{"formula": "Ba7Cu4PdIr4O24", "sg": "Cmm2, no. 35", "xc": "r²SCAN+U", "K0 [GPa]": 108}